Computed values

| crystal | symmetry | case | theory | result | expt. |
|---|---|---|---|---|---|
| corundum-type titanium(III) oxide | - | temperature: 300 | HSE06 | phonon thermal conductivity in the direction of highest conductivity at room temperature from HSE06 Boltzmann transport calculations 23.66 W/mK; average isotopically pure lattice thermal conductivity at room temperature (BTE, HSE06) 20.73 W/mK; HSE06-BTE ratio of four-phonon to total scattering for heat-conducting modes at room temperature 1.7 %; phonon mean free path at 50% cumulative lattice thermal conductivity at room temperature (BTE, HSE06) 68.1 nm; κL along a at room temperature (HSE06, BTE) 18.91 W/mK; lattice thermal conductivity along the b axis at room temperature from the Boltzmann transport equation with HSE06 18.91 W/mK | thermal conductivity 4.4 W/(m K) (corundum type, 298 K, lattice part) |
| orthorhombic Co1 Mo5 Ta6 | No. 71 | - | r2SCAN | magnetic moment 0.00 μB per atom | - |
| (100) orthorhombic Cu1 Hg1 In1 Te3 surface | No. 20 | - | r2SCAN | specific surface energy 0.19 J m-2 | - |
| trigonal Sc2TeO6 (scandium tellurate) | No. 150 | temperature: 300, mass of: Te, mass: 45.0 | Boltzmann equation in r2SCAN, with Te's mass set to 45 | average lattice thermal conductivity at room temperature (BTE, r2SCAN) with the atomic mass of one element changed 7.54 W/mK; phonon thermal conductivity κph in the highest-κ direction at room temperature, from the Boltzmann equation with r2SCAN and a modified mass for one element 8.01 W/mK; lattice thermal conductivity along the least conductive direction at room temperature (BTE, r2SCAN, one element's atomic mass modified) 7.30 W/mK; ratio of maximum to minimum directional lattice thermal conductivity at room temperature from the Boltzmann transport equation with r2SCAN and an altered atomic mass for one element 1.10; direction-averaged κL at room temperature without isotope scattering (r2SCAN phonon BTE, modified atomic mass for one element) 7.57 W/mK; mean relative phonon linewidth at room temperature (BTE, r2SCAN, one element's mass changed) 1.30 % | - |